crystal; case; theory; remark; result
an extra F atom in amorphous TaN; mean over cells, without zero-point energy; PBEsol on rescaled r²SCAN geometries; "not checked against measurements; an unconverged hop may be higher; leaves out a cell with no converged saddle; for H in metallic glasses such barriers are mostly above the measured ones; a learned potential made the glass"; "activation energy of permeation (per atom, from F2 gas) -0.80 eV; activation energy of diffusion 2.73 eV"
amorphous oxide with a metal composition of In:Ga:Zn = 2:1:1; O atom (of those within 4 Å) whose 1s level changes most at an O vacancy (charge +2); r²SCAN with half a core hole; "such values missed their lab check; a learned potential made the glass; some sites aren't minima in HSE06; some sites include a lasting rearrangement of the glass"; "centroid of the O K-edge absorption (over 528 to 548 eV, with 1 eV broadening, calibrated to ZnO's measured peak, highest of 16 sites) 539.28 eV; scatter (1σ) of the centroid of the O K-edge absorption (over 16 sites) 0.36 eV; shift of the onset of the O K-edge absorption (relative to the same atom without the defect, mean over 16 sites) -0.20 eV; shift of the onset of the O K-edge absorption (relative to the same atom without the defect, lowest of 16 sites) -0.98 eV; shift of the onset of the O K-edge absorption (relative to the same atom without the defect, highest of 16 sites) 0.32 eV; scatter (1σ) of the shift of the onset of the O K-edge absorption (over 16 sites) 0.39 eV"
one tin atom on an unsupported 1T-phase ZrS2 monolayer with one sulfur vacancy on the upper side; adsorbed from above, 47-atom sheet supercell; r²SCAN+rVV10; the spin state depends on the k-mesh; "highest filled level relative to the vacuum (on the atom's side) -5.13 eV; lowest empty level relative to the vacuum (on the atom's side) -5.02 eV"
In2O3 (amorphous); "H atom (neighbours In at 1.78 Å (which has 5 O), In at 2.16 Å (4 O); nearest O at 2.42 and 2.60 Å; H at 2.09 Å) at an O vacancy holding two H (charge 0; as two H on metals; the missing O was bonded to 4 In; nearest metals In at 1.8 Å, In at 2.4 Å, In at 2.5 Å, In at 3.1 Å and In at 3.7 Å)"; HSE06 on r²SCAN geometries; "such values missed their lab check, which had only other elements; a learned potential made the glass"; "quadrupole coupling C_Q of ²H 0.053 MHz; field-gradient asymmetry η 0.14"
NiCp2 adsorbed on Ni/Si-terminated NiSi(111) precovered with 2.6 H per nm²; 1.54 nm² of surface per periodic cell; optB88-vdW//rev-vdW-DF2; the same calculation in rev-vdW-DF2 missed its lab check on clean surfaces; "adsorption energy (negative if bound) -1.55 eV; change in adsorption energy from the clean surface (positive if weaker) 0.35 eV"
SiO2 on Si(001) under 1.5% biaxial tension; "Si atom (bonded to 1 H at 1.60 Å and 3 Si at 2.33 to 2.35 Å; bonded to the added H; 7.3 Å into the Si from the interface) at interstitial H (charge +1; 8.2 Å into the Si from the interface) in a stack"; HSE06; one small model of the interface; intrinsic-atomic-orbital (IAO) charge of Si (ground state) 0.23 e
InGaZnO4 in a low-density amorphous state at 5.24 g/cm³; "O atom (bonded to 3 In and 1 Ga; 3.57 Å from the defect) at interstitial H (charge -1; as a hydroxyl; nearest metals Ga at 2.5 Å, In at 2.6 Å, In at 2.8 Å, In at 2.8 Å and In at 3.1 Å)"; r2SCAN; "such values missed their lab check; a learned potential made the glass; metals trap two of the electrons, and in HSE06 such forms are almost never as stable as charge +1"; "quadrupole coupling C_Q of ¹⁷O 2.50 MHz; field-gradient asymmetry η 0.74"
amorphous Si2N2O with 1.7 NH2, 3.4 OH and 3.4 NH per nm²; "MoCl5 adsorbed on a full inhibitor layer of (dimethylamino)trimethylsilane (bound by SiMe3(NMe2) + H* → SiC3H9* + C2H7N; 2.5 per nm²), 1.18 nm² cell"; rev-vdW-DF2//r²SCAN+rVV10; "not checked against measurements; one patch of a glass that a learned potential made; the slab has a lower form"; molecular adsorption energy (negative if bound) -0.53 eV
otherwise H-covered (0001) surface of 4H-SiC; reaction SiHCl3(g) → SiCl3* + H* (dissociative adsorption) at two neighbouring top atoms (bare Si and bare Si), cell cross-section 0.98 nm² parallel to the surface; r²SCAN+rVV10; -; "length of the new Si-Si bond in the product 2.51 Å; length of the new H-Si bond in the product 1.48 Å"
6-atom ruthenium nucleus on the clean monoclinic HfO2(-111) surface; lowest-energy geometry found, no chemical reaction with the support; rev-vdW-DF2; "the same calculation in r2SCAN+rVV10 missed its lab check; rests on an intact structure that is metastable against reacting with the surface"; "binding energy per atom against isolated adatoms (positive if bound) 1.93 eV; energy to detach one atom as an isolated adatom 2.77 eV"
atomic F adsorbed on GaN(10-10), with one F on each top Ga and one H on each top N; 1.01 adsorbates per nm²; r²SCAN+rVV10; "the program warned about an electronic state; a self-trapped state could be lower; the gap nearly closes, so it's sensitive to the cell and method"; "nonlocal dispersion term of the adsorption energy -0.10 eV; zero-point energy change on adsorption 0.06 eV; highest harmonic wavenumber of the adsorbate 595 cm-1"
pre-reaction complex of the gas-phase ligand exchange AlH(CH3)2 + Al(C2H5)3 → Al(C2H5)(CH3)2 + AlH(C2H5)2; singlet state; ωB97X-D3(BJ); -; "Al-H distance (bond that the reaction forms) 3.34 Å; Al-H Mayer bond order (bond that the reaction forms) 0.00"
TiCp(OMe)3 adsorbed on bare Cu(111); non-dissociative adsorption, θ = 1.14 nm⁻²; rev-vdW-DF2; -; shortest bond from adsorbate O to surface Cu 2.23 Å
amorphous SiOₓ with x = 1.75 (modelled as Si40O70); reaction Si-O + NH3 → Si-NH2 + H-O of one molecule with one Si-O bond, at one 1.63 Å bond picked as typical, with the attacked Si bonded to 3 O and 1 Si, and the leaving O to 2 Si at an angle of 147° to the bond; rev-vdW-DF2 on r²SCAN+rVV10 geometries; "barely checked against measurements; the glass is a bond-switching model; probably about 0.2 eV too low, to judge by coupled cluster on molecules; the attacked bond doesn't fully break"; transition-state energy (relative to the free gas and the empty glass) 1.88 eV
near-interface interstitial H atom in the Al2O3-on-GaN(0001) stack; in GaN, 2.5 Å from the Ga-face GaN(0001)/Al2O3 interface (no. 1), bonded to 1 N for q = +1 and 2 Ga for q = -1; HSE06; "one site in one model; a metastable level; this method missed its lab check"; "vertical level above valence band of GaN (charge 0 to -1) 2.76 eV; relaxation energy after the vertical transition (charge 0 to -1) 1.00 eV; vertical level above valence band of GaN (charge -1 to 0) 0.90 eV; relaxation energy after the vertical transition (charge -1 to 0) 0.86 eV; mass-weighted displacement ΔQ between the charge states (0/-1) 2.2 amu^½ Å"
Si(111) with top-site H termination (one H per top Si atom) and 2.6 Cl per nm² substituted for H; reaction H(surface) + 1/2 Cl2(g) → Cl(surface) + 1/2 H2(g), simulation cell with a 1.15 nm² cross-section parallel to the surface; r²SCAN+rVV10; this method missed its lab check on metals; mean reaction energy (from zero up to this coverage) -1.83 eV